Computed values

Calculations on the reaction W((CH3)3CN)2(CH3NCH2)(N(CH3)2)* → W((CH3)3CN)2(N(CH3)2)* + CH3NCH2* on Si-terminated tetragonal WSi2(112) with harmonic transition-state theory on optB88-vdW//rev-vdW-DF2 (remark: the same calculation in rev-vdW-DF2 missed its lab check on barriers; the surface itself rearranges; the barrier may be too low, as DFT didn't follow the whole path) yield a common logarithm of the rate constant of the back reaction in s⁻¹ per site, at 300 °C and unit coverages of 2.7. Calculations on the decomposition of adsorbed C₂H₅ to adsorbed C₂H₄ and adsorbed H on aluminum-terminated θ-CuAl₂(001) with 10.9 preadsorbed nitrogen atoms per square nanometer (1.46 nm² surface supercell) with harmonic transition-state theory on optB88-vdW//rev-vdW-DF2 (remark: the same calculation in rev-vdW-DF2 missed its lab check on clean surfaces' barriers; the surface itself rearranges; may include a further rebuilding of the surface) yield a log10 of the forward rate constant in s⁻¹ at 200 °C of -1.5, a log10 of the forward rate constant in s⁻¹ at 300 °C of 1.0, a log10 of the forward rate constant in s⁻¹ at 400 °C of 2.7 and a common logarithm of the rate constant of the back reaction in s⁻¹ per site, at 300 °C and unit coverages of 9.0. With RPBE//rev-vdW-DF2, we obtain for the dissociation of cyclo[CH(SiH)CHCHCHCH]* into cyclo[CH(Si)CHCHCHCH]* and H* on the Si-terminated IrSi(011) surface (axes b < a < c) an activation energy (E_a) relative to the adsorbed reactant state of 0.09 eV. With optB88-vdW//rev-vdW-DF2, we obtain for NHN adsorbed on the Mo(110) surface (remark: the same calculation in rev-vdW-DF2 missed its lab check) a formation energy with NH₃(g) and H₂(g) as reference states of -0.29 eV. Calculations on the reaction ReO₃Cl(g) → ReO₃(g) + Cl(g) with r2SCAN-D4//ωB97X-D3(BJ) (remark: not checked against measurements) yield a bond dissociation energy (BDE) at 0 K of 4.39 eV. Calculations on the protonolysis reaction SiH(CH₃)₃(g) + HCOOH(g) → Si(CH₃)₃(OCHO)(g) + H₂(g) with ωB97M-V//ωB97X-D3(BJ) (remark: this method missed its lab check on activation energies) yield a 298 K activation enthalpy for the singlet channel measured from the separated-reactant asymptote of 112.4 kJ mol⁻¹. With PBEsol ΔSCF on r2SCAN geometries, we obtain for Mg on Zn's site next to a vacancy of Zn in InGaZnO4 in P2/m (Ga and Zn ordered in rows, charge -2, atom: O with 2 Ga at 1.83 Å and 1 Mg at 2.08 Å, 2.1 Å from the defect) (remark: such values missed their lab check) an oxygen 1s core-electron binding energy minus its value at the same site in the defect-free lattice of -1.31 eV and an O 1s core-level shift with respect to the site-averaged pristine bulk value of -1.04 eV. With r2SCAN+rVV10, we obtain for the etch step (*Ge)SiCl3 + *Ge-Cl → *Ge-*Ge + SiCl4(g) (SiCl4 leaving, with a neighbour's Cl; once the site has reacted with 2 Cl2; Ge in place of three of the site's Si neighbours) on (2×1) Si(100) with Cl on every dimer atom, one each (surface unit cell of 1.18 nm²) (remark: includes the strain of a crowded layer) a zero-point correction to the activation barrier of -0.02 eV. With HSE06 hybrid DFT, we obtain for Ni on Ga's site in β-Ga2O3 in C2/m (in its lowest form at each charge) (remark: the supercell may bias an open shell's anisotropy; not checked against measurements) a change in defect formation energy at -1.5% volumetric strain under hydrostatic deformation, charge state -1, Fermi level at the VBM of 43 meV, a change in defect formation energy at +1.5% volumetric strain under hydrostatic deformation, charge state -1, Fermi level at the VBM of -45 meV, a change in defect formation energy at -2% biaxial strain in the (001) plane for charge state -1, with the Fermi level at the VBM of 72 meV, a change in defect formation energy at +2% biaxial strain in the (001) plane for charge state -1, with the Fermi level at the VBM of -200 meV, a strain-induced shift in formation energy for charge state q = -1 with E_F at the valence band maximum, uniaxial stress along [100], ε = -1% of 11 meV and a strain-induced shift in formation energy for charge state q = -1 with E_F at the valence band maximum, uniaxial stress along [100], ε = +1% of -14 meV. With HSE06 (partly with r2SCAN force constants) + T-matrix and Boltzmann transport, we obtain for Ru(Si) in 4H-carborundum (4H polytype, Si(h) site, q = 0, defect concentration 1×10²⁰ cm⁻³) (remark: the same calculation in r2SCAN missed its lab check; from a small supercell, whose images affect the defect strongly) a mean inverse phonon lifetime at 2 THz from defect-induced force-constant changes alone of 0.057 ns⁻¹, a mean inverse phonon lifetime at 3 THz from defect-induced force-constant changes alone of 0.31 ns⁻¹, a mean inverse phonon lifetime at 4 THz from defect-induced force-constant changes alone of 1.2 ns⁻¹, a mean inverse phonon lifetime at 6 THz from defect-induced force-constant changes alone of 16 ns⁻¹, a mean inverse phonon lifetime at 8 THz from defect-induced force-constant changes alone of 120 ns⁻¹ and a mean inverse phonon lifetime at 12 THz from defect-induced force-constant changes alone of 53 ns⁻¹. With r2SCAN on r2SCAN+rVV10 geometries, we obtain for a surface O atom (bonded to H and 2 Al, and to Hf of the adsorbate; donating 2 H bonds to O; 0.2 Å above the adsorbate-free surface's top heavy atom) beside intact adsorbed Hf(OEt)4 on hydroxylated (0001) surface of α-Al₂O₃ with a bridging OH density of 15.3 nm⁻² (adsorbate coverage of 0.73 per nm²) an O Bader charge (ground state) of -1.49 e and a q_Bader(O) with the core hole (hole charge included) of -0.94 e. With LC-ωPBE-D3(BJ)/SMD//B3LYP-D4, we obtain for the aqueous cleavage of the Si-O bond of Si(C3H7)(OH)2-OSiH3 (a cluster model of a low-k film or a silane's monolayer) by HF with H3O⁺ (explicit solvation by 3 extra waters, 1 molar etchant in preassociated form, associative channel) (remark: this method missed its lab check) a free energy of the pre-reaction complex with respect to the isolated reactants at 25 °C of 20.4 kJ mol⁻¹, a Gibbs free energy of the first transition state (Si-F bond formation and 3 H transfers) relative to the separated reactants at 25 °C of 72.3 kJ mol⁻¹, a ΔG(INT1, adduct) at 25 °C relative to separated reactants of 34.4 kJ mol⁻¹, a G_rel of the 2nd TS (2 H transfers, T = 25 °C, zero at isolated reactants) of 55.1 kJ mol⁻¹, a Gibbs free energy of the second intermediate (adduct) relative to the separated reactants at 25 °C of 55.3 kJ mol⁻¹ and a Gibbs free energy of the product complex relative to the separated reactants at 25 °C of 9.1 kJ mol⁻¹.